Computed values

YInS3 (yttrium indium sulfide) [R-3] by r2SCAN => formation energy per atom -1.5 eV/atom